DFT results

low-density amorphous structure of InGaZnO4 at 5.53 grams per cubic centimetre, Zn atom (bonded to 4 O; 3.97 Å from the defect) at an O vacancy (charge 0; the missing O was bonded to 1 In, 2 Ga and 1 Zn; nearest metals Zn at 1.5 Å, Ga at 1.7 Å, Ga at 2.3 Å, In at 2.4 Å and Ga at 3.7 Å) / r²SCAN (remark: not checked against measurements; a learned potential made the glass; with the core hole its sign may differ) / initial-state Zn 1s binding-energy shift (relative to its element's mean in the defect-free film): -0.62 eV / initial-state Zn 1s binding-energy shift (relative to the same atom without the defect): 0.01 eV